Computed values

We ran r²SCAN+U on SrMgNi(PO4)2 (P-1) and found that its free path beyond which half of the heat is carried at 300 K by the Boltzmann equation in r2SCAN+U is 24.8 nm and its share of the heat-carrying phonons' scattering that is by four-phonon collisions at 300 K by the Boltzmann equation in r2SCAN+U is 9.5 %.
When pyrophanite (manganese titanate) (R-3) is calculated with r²SCAN+U, the free path beyond which half of the heat is carried at 300 K by the Boltzmann equation in r2SCAN+U is 48.3 nm and the share of the heat-carrying phonons' scattering that is by four-phonon collisions at 300 K by the Boltzmann equation in r2SCAN+U is 6.5 %.
We ran r²SCAN+U on LaBi3Ni4O12 (P1) and found that its free path beyond which half of the heat is carried at 300 K by the Boltzmann equation in r2SCAN+U is 18.6 nm and its share of the heat-carrying phonons' scattering that is by four-phonon collisions at 300 K by the Boltzmann equation in r2SCAN+U is 14.3 %.
When stranskiite (CuZn2(AsO4)2) is calculated with r²SCAN+U, the free path beyond which half of the heat is carried at 300 K by the Boltzmann equation in r2SCAN+U is 34.5 nm, the share of the heat-carrying phonons' scattering that is by four-phonon collisions at 300 K by the Boltzmann equation in r2SCAN+U is 8.0 % and the share of the lattice thermal conductivity in r2SCAN+U at 300 K that is left in grains of 50 nm is 58.1 %.
When NiMn2V3(AsO4)6 (R3) is calculated with r²SCAN+U, the free path beyond which half of the heat is carried at 300 K by the Boltzmann equation in r2SCAN+U is 27.9 nm and the share of the heat-carrying phonons' scattering that is by four-phonon collisions at 300 K by the Boltzmann equation in r2SCAN+U is 21.3 %.
When LiNi3O4 (C2/m) is calculated with r²SCAN+U, the free path beyond which half of the heat is carried at 300 K by the Boltzmann equation in r2SCAN+U is 44.9 nm, the share of the heat-carrying phonons' scattering that is by four-phonon collisions at 300 K by the Boltzmann equation in r2SCAN+U is 9.2 % and the rise in the lattice thermal conductivity in r2SCAN+U at 300 K with one isotope of each element is 1.32 %.
We ran r²SCAN+U on SnVO(PO4) (P-1) and found that its free path beyond which half of the heat is carried at 300 K by the Boltzmann equation in r2SCAN+U is 10.6 nm and its share of the heat-carrying phonons' scattering that is by four-phonon collisions at 300 K by the Boltzmann equation in r2SCAN+U is 14.7 %.
We ran r²SCAN+U on ZnNi9O10 (P-1) and found that its free path beyond which half of the heat is carried at 300 K by the Boltzmann equation in r2SCAN+U is 89.2 nm and its share of the heat-carrying phonons' scattering that is by four-phonon collisions in r2SCAN+U at 300 K is 5.85 %.
When CrZr2O6 (P-1) is calculated with r²SCAN+U, the free path beyond which half of the heat is carried at 300 K by the Boltzmann equation in r2SCAN+U is 18.8 nm and the share of the heat-carrying phonons' scattering that is by four-phonon collisions at 300 K by the Boltzmann equation in r2SCAN+U is 2.3 %.
When double perovskite strontium nickel molybdate (I4/m) is calculated with r²SCAN+U, the free path beyond which half of the heat is carried at 300 K by the Boltzmann equation in r2SCAN+U is 3.1 nm, the share of the heat-carrying phonons' scattering that is by four-phonon collisions at 300 K by the Boltzmann equation in r2SCAN+U is 17.2 % and the share of the lattice thermal conductivity in r2SCAN+U at 300 K that is left in grains of 50 nm is 84.8 %.
We ran r²SCAN+U on InCr(BO3)2 (R-3) and found that its free path beyond which half of the heat is carried at 300 K by the Boltzmann equation in r2SCAN+U is 103.9 nm and its share of the heat-carrying phonons' scattering that is by four-phonon collisions at 300 K by the Boltzmann equation in r2SCAN+U is 3.4 %.
We ran r²SCAN+U on BaNd2NiO5 (Immm) and found that its free path beyond which half of the heat is carried at 300 K by the Boltzmann equation in r2SCAN+U is 4.0 nm, its share of the heat-carrying phonons' scattering that is by four-phonon collisions at 300 K by the Boltzmann equation in r2SCAN+U is 22.0 % and its share of the lattice thermal conductivity in r2SCAN+U at 300 K that is left in grains of 50 nm is 86.1 %.
We ran r²SCAN+U on Sr12Mn6O23 (P-1) and found that its free path beyond which half of the heat is carried at 300 K by the Boltzmann equation in r2SCAN+U is 55.9 nm and its share of the heat-carrying phonons' scattering that is by four-phonon collisions at 300 K by the Boltzmann equation in r2SCAN+U is 4.0 %.
When KZrVF7 (Pnna) is calculated with r²SCAN+U, the free path beyond which half of the heat is carried at 300 K by the Boltzmann equation in r2SCAN+U is 0.9 nm and the share of the heat-carrying phonons' scattering that is by four-phonon collisions at 300 K by the Boltzmann equation in r2SCAN+U is 25.1 %.
We ran r²SCAN+U on copper chromite (I41/amd) and found that its free path beyond which half of the heat is carried at 300 K by the Boltzmann equation in r2SCAN+U is 18.1 nm, its share of the heat-carrying phonons' scattering that is by four-phonon collisions at 300 K by the Boltzmann equation in r2SCAN+U is 16.1 % and its rise in the lattice thermal conductivity in r2SCAN+U at 300 K with one isotope of each element is 0.52 %.
We ran r²SCAN+U on Li2VF4 (Imma) and found that its free path beyond which half of the heat is carried at 300 K by the Boltzmann equation in r2SCAN+U is 19.0 nm and its share of the heat-carrying phonons' scattering that is by four-phonon collisions at 300 K by the Boltzmann equation in r2SCAN+U is 10.2 %.
We ran r²SCAN+U on Ca2TaMoO6 (P21/m) and found that its free path beyond which half of the heat is carried at 300 K by the Boltzmann equation in r2SCAN+U is 28.5 nm and its share of the heat-carrying phonons' scattering that is by four-phonon collisions at 300 K by the Boltzmann equation in r2SCAN+U is 8.3 %.
When CdMnSnO4 (Imma) is calculated with r²SCAN+U, the free path beyond which half of the heat is carried at 300 K by the Boltzmann equation in r2SCAN+U is 80.7 nm and the share of the heat-carrying phonons' scattering that is by four-phonon collisions at 300 K by the Boltzmann equation in r2SCAN+U is 4.0 %.
We ran r²SCAN+U on SrCuCdF7 (P21/c) and found that its free path beyond which half of the heat is carried at 300 K by the Boltzmann equation in r2SCAN+U is 6.1 nm and its share of the heat-carrying phonons' scattering that is by four-phonon collisions at 300 K by the Boltzmann equation in r2SCAN+U is 16.8 %.
When Bi2MgMnO6 (R3) is calculated with r²SCAN+U, the free path beyond which half of the heat is carried at 300 K by the Boltzmann equation in r2SCAN+U is 58.2 nm, the share of the heat-carrying phonons' scattering that is by four-phonon collisions at 300 K by the Boltzmann equation in r2SCAN+U is 12.2 % and the share of the lattice thermal conductivity in r2SCAN+U at 300 K that is left in grains of 50 nm is 54.3 %.
We ran r²SCAN+U on inverse spinel FeGa2O4 (Imma) and found that its free path beyond which half of the heat is carried at 300 K by the Boltzmann equation in r2SCAN+U is 122.7 nm, its share of the heat-carrying phonons' scattering that is by four-phonon collisions at 300 K by the Boltzmann equation in r2SCAN+U is 3.6 % and its rise in the lattice thermal conductivity in r2SCAN+U at 300 K with one isotope of each element is 0.78 %.
We ran r²SCAN+U on γ-nickel orthosilicate and found that its free path beyond which half of the heat is carried at 300 K by the Boltzmann equation in r2SCAN+U is 124.0 nm and its share of the heat-carrying phonons' scattering that is by four-phonon collisions at 300 K by the Boltzmann equation in r2SCAN+U is 3.0 %.
When BaCu(SeO3)2 (C2/c) is calculated with r²SCAN+U, the free path beyond which half of the heat is carried at 300 K by the Boltzmann equation in r2SCAN+U is 6.9 nm and the share of the heat-carrying phonons' scattering that is by four-phonon collisions at 300 K by the Boltzmann equation in r2SCAN+U is 24.2 %.
When MgZnNiTi3O9 (P3) is calculated with r²SCAN+U, the free path beyond which half of the heat is carried at 300 K by the Boltzmann equation in r2SCAN+U is 40.4 nm and the share of the heat-carrying phonons' scattering that is by four-phonon collisions at 300 K by the Boltzmann equation in r2SCAN+U is 7.4 %.